InGaAs2 (Pmc21) / PET-MAD-S 1.6 (machine-learned potential) / ΔE_f -0.4 eV per atom
GaAlN2 (Pmc21) / GGA-PBE / ΔE_f -0.9 eV per atom